TaFeRhZn (110) in F-43m, 6.4 Å thick
functional: r²SCAN
work function: 4.77 eV

Nb₄IrPd₃Si₄ in Pm, Ta substituting for Nb (site 3 of 4), site fraction 1/8
functional: GGA-PBEsol
density of states within about 0.4 eV of the Fermi level: 0.527 states/eV per atom

Ta₂NbMo₈ (001) in C2/m, 13.7 Å thick
functional: r²SCAN
work function: 3.71 eV

Sc₃InGa₂N₆ in Amm2, neutral Sc vacancy defect (site 1 of 3), pure-element reservoirs, 24-atom supercell
functional: r²SCAN
defect formation energy: 9.68 eV

Ti₂Si₃ in Fmmm
functional: HSEsol
density of states within about 0.4 eV of the Fermi level: 0.248 states/eV per atom

Au2GaTe3 in Cc, Br substituting for Te (site 3 of 3), 1 in 18
functional: GGA-PBEsol
density of states within about 0.4 eV of the Fermi level: 0.352 states/eV per atom

ScZr₂As in Cmcm, Sb substituting for As, site fraction 1/6
functional: GGA-PBEsol
substitution energy: 1.12 eV

CuCoS₂, slab model of the (11-20) surface, roughly 12 angstroms thick, using the ordered phase's crystallographic axes
functional: HSE
ionization energy: 6.23 eV